[DFT-PBEsol] cubic Mo₅Ta₃ in Im3̄m, hafnium replacing molybdenum (HfMo) (next to 8 Mo), 1/20 substitution: density of states within about 0.4 eV of the Fermi level = 0.634 states/eV per atom
[DFT-HSE06] orthorhombic ScZr₇ in Immm, (010)-oriented surface, 9.8 Å thick film: work function = 3.41 eV
[PET-MAD-S 1.6 (machine-learned potential)] tetragonal Au₈In in I4/mmm: volume = 18.2 Å³ per atom
[DFT-HSE06] KNa3O2 in Imma: mean distance from Na to its 3 nearest neighbours = 2.327 Å
[DFT-r2SCAN] BaIrRh2In4 in R-3m: volume = 22.6 Å³ per atom
[DFT-r2SCAN] NbAuAl in I4mm: density of states within about 0.2 eV of the Fermi level = 0.549 states/eV per atom, mean Fermi velocity = 3.928 10⁵ m/s
[DFT (LDA)] monoclinic Sb₂Te₅ in C2/m, 2D sheet, 2-layer slab: theoretical band gap = 0.55 eV
[SevenNet-l3i5 (machine-learned potential)] tetragonal MoNb₂Si₂ in P4/mbm, neutral interstitial carbon (Cᵢ), 30-atom host supercell, chemical potentials taken from the elemental phases: formation energy = 0.06 eV
[DFT-HSE06] monoclinic GaIn₇Te₈ in C2, tin replacing indium (SnIn) (site 5 of 5), 1/14 substitution: theoretical gap between filled and empty levels = 0.000 eV
[Hartree-Fock] trirutile O₆Ta₂V (remark: not the ground state): largest spin moment on one atom = 2.523 μB
[DFT-r2SCAN] trigonal Ba₃Nb₂O₉Sr in P3̄m1: theoretical band gap = 3.45 eV
[MACE-MPA-0 (machine-learned potential)] CoPt3CuNi3 in C2: transverse speed of sound in a polycrystal = 2.395 km/s, elastic Debye temperature = 340.2 K
[optB88-vdW] tetragonal CuHfZr₂ in P4/mmm, (110)-oriented surface, 11.1 Å thick film (remark: doubtful: it includes the strain energy of another functional's geometry): surface energy = 1.84 J/m²
[DFT-PBEsol] monoclinic Cl₈Hg₂K₂Pd in C2/m: volume = 26.0 Å³ per atom
[vdW-DF-C09] tetragonal CoIr₂Pt in P4mm, (110)-oriented surface, 3.8 Å thick film (remark: doubtful: it includes the strain energy of another functional's geometry): surface energy = 3.50 J/m²
[DFT-r2SCAN] triclinic As₆BaGe₇P₆ in P1̄: density = 4.593 g/cm³, mean distance to the nearest neighbour = 2.393 Å, lattice constant a = 8.084 Å, lattice constant b = 8.141 Å, lattice constant c = 8.197 Å, mean distance from P to its 3 nearest neighbours = 2.378 Å
[DFT-PBEsol] monoclinic CaLa₂Ru in C2/m: bulk modulus = 30 GPa
[r2SCAN+rVV10] rhombohedral CaCoLa₂O₆ in R3̄, neutral antisite calcium on the lanthanum sublattice (CaLa), 30-atom simulation cell: net spin moment of the cell = 4 μB
[DFT (LDA)] CdInSbS in R3m, Cu substituting for Cd, 1 in 7 (remark: doubtful: it includes the strain energy of another functional's geometry): substitution energy = 0.95 eV
[DFT-HSE06] rhombohedral Al₃Ga₂N₄P in R3m, neutral aluminum vacancy defect (VAl) (site 2 of 3), 30-atom simulation cell: density of states within about 0.4 eV of the Fermi level = 0.054 states/eV per atom
[DFT-PBEsol] ZrN in I4/mmm, neutral Zr vacancy, under +1.6% of biaxial strain in the (001) plane, 32-atom cell: mean outward shift of the defect site's first shell of neighbours = 0.073 Å, largest shift of a host atom = 0.087 Å
[DFT-r2SCAN] tetragonal LaSeSn in I4/mmm, neutral antisite tin on the selenium sublattice (SnSe), 30-atom host supercell, chemical potentials taken from the elemental phases (remark: doubtful): formation energy = 2.08 eV
[DFT-r2SCAN] tetragonal GeSiTi₂V₂ in P4mm, tungsten replacing vanadium (W_V), 1/8 substitution: lattice constant c = 6.992 Å, mean distance from the doped site to its 8 nearest neighbours = 2.574 Å, change in volume per atom = 0.753 %
[r2SCAN+SOC] LaAu5Ga2Sn in P4/mmm, neutral Au vacancy (8-fold site), 36-atom cell, from the pure elements (remark: doubtful: it includes the strain energy of another functional's geometry): formation energy = 0.58 eV
[DFT-PBEsol] Cu10Sn3 in P63/m: formation energy = -0.01 eV per atom
[DFT-PBEsol] hexagonal FeIn₄N₄Ti₇ in P6̄m2, long dopant–dopant distance: density of states within about 0.4 eV of the Fermi level = 0.549 states/eV per atom, spin polarisation near the Fermi level = -10.71 %, net spin moment of the cell = 4.25 μB, largest spin moment on one atom = 1.979 μB, interaction energy of the pair (negative for attraction) = -0.086 eV
[HSEsol] tetragonal Al₂WZn in I4̄m2, (100)-oriented surface, 9.2 Å thick film: density of states within about 0.2 eV of the Fermi level = 0.235 states/eV per atom
[DFT-HSE06] Ni₃Ta, slab cut parallel to the (0001) plane, slab thickness of about 13 Å: theoretical band gap = 0.00 eV
[SevenNet-l3i5 (machine-learned potential)] monoclinic CdSSn₅Te₅ in Cm: bulk modulus = 28 GPa
[HISS] orthorhombic AlIn₂Sb₃ in Pmmn, (010)-oriented surface, 11.7 Å thick film: work function = 4.23 eV
[DFT-HSE06] tetragonal CoPRh in P4/nmm, (100)-oriented surface, 14.0 Å thick film: work function = 4.98 eV
[optPBE-vdW] tetragonal Ba₂CuO₄ in I4/mmm (remark: doubtful: the average over energy may be far from the value at the Fermi level itself, and can even change the other way): density of states within about 0.4 eV of the Fermi level = 0.659 states/eV per atom